Computed values

Task: estimate the r2SCAN result for AuScGeO5 in Cm.
Answer: calculated density 6.23 g/cm³, formation energy ΔE$_{cp}$ relative to the most competing phases 89 meV/atom and cohesion energy 5.05 eV atom⁻¹

Q: What does r²SCAN+rVV10 give for monoclinic HfMoO$_5$ in #14 (no spin)?
A: The calculated density is 6.89 g/cm³, the cohesion energy is 6.63 eV atom⁻¹ and the electronic DOS g(E$_F$) is 0.064 per eV per atom.

Q: What does r²SCAN+rVV10 give for orthorhombic (BF$_3$)(PF$_3$) in #33?
A: The calculated density is 2.25 g/cm³, the formation energy ΔE$_{cp}$ relative to the most competing phases is 21 meV/atom and the cohesion energy is 4.65 eV atom⁻¹.

Task: estimate the r2SCAN result for orthorhombic Co$_4$Ge$_5$ in #62.
Answer: calculated density 7.93 g/cm³, formation energy ΔE$_{cp}$ relative to the most competing phases 127 meV/atom, cohesion energy 4.22 eV atom⁻¹ and electronic DOS g(E$_F$) 0.20 per eV per atom

Q: What does r2SCAN give for tetragonal strontium iodide in #136?
A: The calculated density is 3.84 g/cm³, the formation energy ΔE$_{cp}$ relative to the most competing phases is 20 meV/atom and the cohesion energy is 3.37 eV atom⁻¹.
In the lab, SrI2 (Pbca) shows a density of 4.55 g/cm³ and a cohesive energy of 3.23 eV per atom (heats of formation).

Task: estimate the r²SCAN+rVV10 result for rhombohedral CoAuSe$_2$ in #166 (no spin).
Answer: calculated density 8.86 g/cm³, cohesion energy 3.80 eV atom⁻¹ and electronic DOS g(E$_F$) 0.068 per eV per atom

Q: What does r2SCAN give for orthorhombic ordered Ta$_{0.125}$Nb$_{0.875}$Mn$_2$Sn in #25?
A: The calculated density is 8.13 g/cm³, the formation energy ΔE$_{cp}$ relative to the most competing phases is 4 meV/atom, the cohesion energy is 4.20 eV atom⁻¹ and the electronic DOS g(E$_F$) is 0.72 per eV per atom.

Q: What does r2SCAN give for cubic La$_{12}$Ni$_6$Ru in #204?
A: The calculated density is 7.09 g/cm³, the formation energy ΔE$_{cp}$ relative to the most competing phases is 67 meV/atom, the cohesion energy is 4.46 eV atom⁻¹ and the electronic DOS g(E$_F$) is 0.72 per eV per atom.

Task: estimate the r²SCAN+rVV10 result for orthorhombic AlO(NO$_3$) in #67.
Answer: calculated density 2.79 g/cm³, formation energy ΔE$_{cp}$ relative to the most competing phases 85 meV/atom and cohesion energy 4.76 eV atom⁻¹

Task: estimate the r2SCAN result for orthorhombic Co$_2$Pd$_5$Pt$_2$Sn in #65.
Answer: calculated density 12.93 g/cm³, formation energy ΔE$_{cp}$ relative to the most competing phases 53 meV/atom, cohesion energy 4.67 eV atom⁻¹ and electronic DOS g(E$_F$) 0.53 per eV per atom

Q: What does r²SCAN+rVV10 give for TiRuS3 in P-1?
A: The calculated density is 4.85 g/cm³ and the cohesion energy is 5.31 eV atom⁻¹.

Task: estimate the r2SCAN result for tetragonal TiFe$_4$Si$_3$ in #123.
Answer: calculated density 6.90 g/cm³, formation energy ΔE$_{cp}$ relative to the most competing phases -5 meV/atom and cohesion energy 5.08 eV atom⁻¹